Computed values

InGaAsBi (Pmm2), lattice parameters set to InGaAsSb values
functional: MS2
theoretical band gap: 0.00 eV